Sc4AgCu (P4/mmm), (110) surface, 9.1 Å film; PBEsol; total magnetic moment per atom 0.0 μ_B/atom
Hg2CdSTe2 (010) surface (Cmc21, no. 36), d_slab = 7.7 Å; PET-OMat-S (machine-learned potential); surface energy γ 0.1 J/m^2
Al2Si2O7 (P21/c, no. 14), V_O (q = 0) center (site 3 of 4), 44-atom supercell, referenced to the pure elements; HSE06 (remark: doubtful: it includes the strain energy of another functional's geometry); energy of formation 5.5 eV
TaV2W3 (P4/mmm); SevenNet-l3i5 (machine-learned potential); elastic stiffness coefficient c44 60.58 GPa; ν (Hill average) 0.402; longitudinal wave speed c_L in a polycrystal 4.650 km/s; speed of sound (shear waves, polycrystal) 1.881 km/s; elastic-constant Debye temperature T_D 254.4 K
Pd3RuSc4 (110) surface (P4/mmm, no. 123), d_slab = 9.1 Å; PBEsol; surface energy γ 1.6 J/m^2
PbClI (P4/nmm), (100) surface, 11.8 Å film; r2SCAN; surface energy γ 0.1 J/m^2
InAl2P2Sb (P3m1); r2SCAN; E_f -0.4 eV per atom
Zn2SrCs2S4 (010) surface (C2/m, no. 12), d_slab = 4.1 Å; r2SCAN; computed smallest valence-to-conduction band gap at the same k-point 2.344 eV
MoY6Sb2 (P-62m, no. 189); PBEsol; average volume per atom 27 Å3/atom
Sc4MgC2S (11-20) surface (P-6m2, no. 187), d_slab = 6.7 Å; HSE06; E_vac − E_F 2.8 eV
CuIrCa4 (001) surface (C2/c, no. 15), d_slab = 10.6 Å; HISS; E_vac − E_F 2.8 eV
ordered HfTa2.5Nb0.5C3 (R3m, no. 160), intermediate pair configuration; r²SCAN+SOC; near-Fermi-level density of states (DOS, window half-width ≈ 0.4 eV) 0.379 states/eV per atom
MnCuRbTe2 (F222, no. 22); mBJ; total magnetic moment per atom 1.0 μ_B/atom
Pt2Pd2Ni5 (C2/m); MACE-MPA-0 (machine-learned potential); average volume per atom 13 Å3/atom
HgZnC4N4S4 (P1), neutral C-on-N antisite, 28-atom cell; LDA; total magnetic moment per cell 1 μ_B; maximum spin magnetic moment on a single atom 0.420 μ_B
Ru5Hf4Y (110) surface (P4/mmm, no. 123), d_slab = 4.6 Å; HSE06 (remark: doubtful: it includes the strain energy of another functional's geometry); surface energy γ 2.3 J/m^2